Q: What does PBEsol on HSE06 geometries give for the F interstitial neighboring C-site Cl (F_{i}–Cl_{C}) in 4H-SiC (4H polytype, charge -1, spin 1/2, on the hexagonal site of C, about C1 symmetry, nucleus: Cl with 3 Si at 2.03 to 2.53 Å and 1 F at 2.20 Å, part of the defect, 2.53 Å from the atom with the most spin) (remark: the sign means little, as η is near 1)?
A: The ³⁵Cl quadrupole coupling constant is 13.6 MHz.